DFT results

EAM (force field) gives a (010)-oriented surface of TaW₃Mo in Fmm2 (4.5 Å film) a specific surface energy of 2.4 J/m². DFT-PBEsol gives the (10-10) surface of Al2NP in R-3m (4.5 Å film) a specific surface energy of 1.1 J/m². DFT (LDA) predicts that a (11-20)-oriented surface of Sn₂Si₃C₄Ge in P3m1 (6.9 Å film) (remark: doubtful: it includes the strain energy of another functional's geometry) has a specific surface energy of 1.5 J/m². PET-MAD-S 1.6 (machine-learned potential) predicts that a (110)-oriented surface of half-Heusler MgCuSn (10.9 Å film) has a specific surface energy of 1.1 J/m². DFT (LDA) gives the (11-20) surface of CSi3 in P3m1 (8.5 Å film) (remark: doubtful: it includes the strain energy of another functional's geometry) a specific surface energy of 1.0 J/m². PET-OMat-S (machine-learned potential) gives a (110)-oriented surface of MnAu₄ in I4/m (9.1 Å film) a specific surface energy of 1.0 J/m². DFT-PBE gives a (100)-oriented surface of KMnP in P4/nmm (7.6 Å film) (remark: not the ground state) a specific surface energy of 0.6 J/m². SevenNet-l3i5 (machine-learned potential) predicts that the (010) surface of PtPd3Ni2Si3 in Amm2 (10.6 Å film) has a specific surface energy of 1.5 J/m². DFT-PBE gives a (100)-oriented surface of WMoSi₄ in C2/m (7.8 Å film) a specific surface energy of 2.4 J/m². DFT (r2SCAN) predicts that a (111)-oriented surface of L12 hafnium trialuminide (11.7 Å film) (remark: doubtful: it includes the strain energy of another functional's geometry) has a specific surface energy of 1.1 J/m². DFT (r2SCAN) gives a (0001)-oriented surface of β-molybdenum disilicide in P6₂22 (4.4 Å film) (remark: doubtful: it includes the strain energy of another functional's geometry) a specific surface energy of 2.2 J/m². DFT-PBEsol predicts that the (100) surface of MnP-type NiSi in Pnma (5.1 Å film) has a specific surface energy of 2.4 J/m².